compound & symmetry & system & method & remark & result & experimental value \\
\hline
SnSiGe$_2$ & R3m, rhombohedral & - & DFT (PBE) & - & average volume per atom 25.8 Å³/atom & - \\
InAlO$_3$ (indium aluminum oxide) & R3m, rhombohedral & (11$\bar{2}$0) face, 11.5-Å-thick slab & HSEsol & - & calculated band gap E$_g$ 2.96 eV & - \\
AgCu2 & P-3m1 & - & r2SCAN meta-GGA & - & average volume per atom 13.6 Å³/atom & - \\
NbWSi$_4$ (niobium tungsten silicide) & C2/m, monoclinic & (100) face, 12.0-Å-thick slab & DFT (PBEsol) & - & surface energy per unit area 2.38 J/m² & - \\
B2 ScRh(110) surface & - & 9.0-Å-thick slab & rVV10 & - & E$_{vac}$ − E$_F$ 4.30 eV & - \\
LaPtSb & F-43m & Sn substituting for Sb, 1 in 8 & DFT (PBEsol) & - & ΔE$_{sub}$ 0.65 eV & - \\
Hf$_2$SeS$_3$ & - & sheet & DFT (PBE) & - & enthalpy of mixing from the two-dimensional end members HfS$_2$ and HfSe$_2$ of the same structure type 0.249 meV atom⁻¹ & - \\
zinc blende AlP(110) surface & F$\bar{4}$3m, cubic & 5.8-Å-thick slab & HSEsol & - & calculated band gap E$_g$ 1.06 eV & bulk AlP (zincblende, F-43m): band gap = 2.41 eV (298 K, indirect) \\
Bi3SbTe6 & Cm & sheet, 1 layer & PBE+D3(BJ) & - & average nearest-neighbor distance 3.056 Å; z$_{max}$ − z$_{min}$ of the atomic positions 7.562 Å; a 4.318 Å; b 7.497 Å & - \\
rutile IrO$_2$(100) surface & - & 4.5-Å-thick slab & optB86b-vdW & - & E$_{vac}$ − E$_F$ 6.17 eV & - \\
ZrCu$_2$Cd intermetallic & Fm$\bar{3}$m, cubic & Au substituting for Cu (AuCu), 1 out of 16 & DFT (PBE) & - & ΔE$_{sub}$ -0.49 eV & - \\
Zr$_2$Se$_3$S & Cm, monoclinic & sheet, thickness of 2 layers & HSE06 hybrid DFT & doubtful & IP 6.13 eV & - \\